DFT results

Calculations on CsBaFe2Br8 in No. 1 with r2SCAN+U+rVV10 shifted to the HSE06 gap yield a refractive index at 589 nm in a direction 18° from the b axis of 1.91, a n(589 nm) at 23° from the a axis of 1.96 and a refractive index (589 nm, 15° from c) of 2.01. Calculations on Fr2MoOF5 in No. 107 with r2SCAN+U yield a mean Mo spin magnetic moment including the spin polarization it induces of 1 Bohr magnetons. With r2SCAN meta-GGA, we obtain for SrLaAg3 in No. 63 (remark: metallic, and in good metals electrons carry most of the heat) a ratio of bulk modulus to shear modulus of 2.78, a longitudinal wave velocity of 3.18 km/s, a transverse sound velocity of 1.57 km/s, an average sound speed v_avg of 1.76 km/s, a Debye temperature of 173 K and a κ_min of 0.38 W/(m K). Calculations on InWOF2 in P4/mmm with r2SCAN+U yield a stiffness matrix element C11 of 219 GPa, a stiffness matrix element C12 of 40.1 GPa, a stiffness matrix element C13 of 56.5 GPa, a stiffness matrix element C33 of 295 GPa, a stiffness matrix element C44 of 20.6 GPa and a stiffness matrix element C66 of 3.3 GPa. With r2SCAN meta-GGA, we obtain for MgPd6Sb2 in No. 12 an imaginary part of the interband dielectric function at 0.5 eV of 69, an imaginary part of the interband dielectric function at 0.75 eV of 41, an imaginary part of the interband dielectric function at 1 eV of 34, an imaginary part of the interband dielectric function at 1.25 eV of 26, an imaginary part of the interband dielectric function at 1.5 eV of 17 and an imaginary part of the interband dielectric function at 2 eV of 11. Calculations on C15H12Cl2N2 in P-1 with r2SCAN+rVV10 yield a formation energy of -0.02 eV per atom. Calculations on Zr2AuZn in No. 38 with r2SCAN meta-GGA yield a density of states at the Fermi level of 0.93 per eV per atom. With r2SCAN meta-GGA, we obtain for InZrSeS in No. 160 a position of the reflectivity dip of 700 nm and a reflectance at the dip minimum of 17 %.